Within r2SCAN+rVV10, monoclinic Hg<sub>4</sub>CsBrCl<sub>4</sub> [#12] is found to have a mean atomic volume of 29 Å^3/atom.
monoclinic MoCoSr<sub>2</sub>O<sub>6</sub> [#14] was studied in r2SCAN+U, where its highest magnetic moment on any atom equals 2.61 μB, its J<sub>s</sub> equals 0.00 T and its energy advantage of parallel spin alignment over the best alternative arrangement equals -12 meV per magnetic atom.
hexagonal CdIr<sub>2</sub>Ho<sub>6</sub> [#174] was studied in r²SCAN, where its ΔE<sub>f</sub> equals -0.6 eV/atom.
Within r²SCAN, cubic RhSr<sub>2</sub> [#225] is found to have a calculated VBM–CBM gap of 0.0 eV.
orthorhombic Ni<sub>2</sub>CoH<sub>2</sub> [#71] was studied in r²SCAN, where its mean atomic volume equals 7 Å^3/atom.
Within r²SCAN, hexagonal Co<sub>12</sub>Lu<sub>2</sub>P<sub>7</sub> [#174] is found to have a magnetic moment of 0.3 Bohr magnetons per atom. Measurements on it find a saturation moment per atom of 0.19 μB.
orthorhombic Cu<sub>3</sub>PSe<sub>4</sub> [#31] was studied in r²SCAN, where its ρ equals 5.47 g/cm3, its energy relative to competing phases equals -36 meV per atom and its cohesion energy equals 3.35 eV/atom.
Within r2SCAN+U, monoclinic NiNaO<sub>2</sub> [#14] is found to have a calculated VBM–CBM gap of 0.7 eV.
A15 SnMo<sub>3</sub> was studied in r²SCAN, where its shear modulus equals 111 GPa and its elastic modulus equals 286 GPa.
Within r²SCAN, orthorhombic LaNaRb<sub>2</sub>P<sub>2</sub> [#72] is found to have a ρ of 3.19 g/cm3, an energy relative to competing phases of 24 meV per atom and a cohesion energy of 3.03 eV/atom.
Within PBE+U, tetragonal MoCrCl<sub>4</sub>F<sub>2</sub> [#83] is found to have a ΔE<sub>f</sub> of -1.8 eV/atom.
Within HSE, KAgAu2Se2 [P2/c] is found to have a calculated minimum vertical gap between the valence and conduction bands of 2.58 eV, a ρ of 6.27 g/cm3 and an energy relative to competing phases of -13 meV per atom.